DFT results

Compound	Case	Theory	Remark	Calculated electron-induced band gap change in the pristine host (jellium model, equal carrier density) [eV]	Optical mass m_opt with the donors replaced by host atoms and jellium at the same free-electron count [m_e]	Unscreened plasma energy E_p of the undoped host with an equal conduction-electron density on a uniform positive background [eV]
tantalum-doped anatase TiO2 (I41/amd), 3.12% Ti-site substitution, 9.1×10²⁰ cm⁻³	neutral dopants arranged periodically, fixed undoped r2SCAN cell, without spin-orbit interaction	LAK on r2SCAN geometries	the same calculation in HSE06 missed its lab check	0.041	0.906	1.18